Calculated properties

The (001) surface of BaBi2F8 (C2/m) (ending in BaF2 over F, from the bulk band edges) was studied in HSE06, where its electron affinity equals 1.30 eV. Within r2SCAN with HSE06 band edges, the V$_{\mathrm{Ca}}$ defect in SrCa(CO$_3$)$_2$ (Pmc2$_1$, No. 26) (remark: further charges may be stable) is found to have a number of unpaired electrons in the -1 charge state of 1 and a number of unpaired electrons in the -2 charge state of 0.00. a BaAgP$_3$O$_9$(0 1 1) slab (P2$_1$2$_1$2$_1$, No. 19) (outermost layer BaO, subsurface O) was studied in r2SCAN, where its surface energy σ equals 0.42 J/m². a Sc$_4$P$_3$S(2 0 1) slab (Cmmm, No. 65) (outermost layer Sc$_4$P$_3$S, subsurface Sc$_4$P$_3$S) was studied in r2SCAN, where its Δz of surface Sc (positive away from the slab center) equals -0.13 Å, its Δz of surface P (positive away from the slab center) equals 0.10 Å and its Δz of surface S (positive away from the slab center) equals 0.03 Å. a UTeS(0 0 1) slab (Pnma, No. 62) (outermost layer Te, subsurface U) was studied in r2SCAN, where its surface energy σ equals 0.55 J/m². a fluorite-type PtAl$_2$(1 0 0) slab (outermost layer half a layer of Pt, subsurface 2 Al) was studied in r2SCAN, where its surface energy σ equals 1.86 J/m². Within r2SCAN+rVV10, a SrCaTe$_2$(10$\bar{1}$4) slab (R$\bar{3}$m, No. 166) (outermost layer SrCaTe$_2$, subsurface SrCaTe$_2$, from the bulk band edges) is found to have an electron affinity of 2.78 eV. Within r2SCAN with HSE06 band edges, the O$_{\mathrm{As}}$ defect in Ba$_3$(BO$_3$)As (P6$_3$/mmc, No. 194) is found to have a (+/0) thermodynamic transition level above the valence band edge of 1.27 eV, a (+/0) thermodynamic transition level below the conduction band edge of 1.03 eV, a (0/-) thermodynamic transition level above the valence band edge of 2.00 eV and a (0/-) thermodynamic transition level below the conduction band edge of 0.30 eV. Within r2SCAN, Eu3NbO6 (P21/c) is found to have a magnetic moment of 2.00 μ_B/atom. The Al$_{\mathrm{i}}$ defect in GaAlSb$_2$ (R3m, No. 160) was studied in HSE06 (remark: further charges may be stable), where its (+/0) thermodynamic transition level above the valence band edge equals 1.05 eV and its (+/0) thermodynamic transition level below the conduction band edge equals 0.00 eV. TaSeBr (C2/m, No. 12) was studied in r2SCAN+rVV10, where its monolayer electron affinity χ equals 5.16 eV, its monolayer thickness t (top to bottom atomic plane) equals 3.82 Å, its layer-to-layer distance in the crystal equals 6.63 Å and its minimum interatomic separation between neighbouring layers equals 3.72 Å. Within r2SCAN, a (11-20)-oriented surface of TmCo3B2 (P6/mmm, no. 191) (TmCoB2 termination above 2 Co and, on the other side, 2 Co termination above TmCoB2) is found to have a γ$_{avg}$ of 2.90 J/m² and an average isotropic surface stress (positive = tensile) of -1.9 N/m.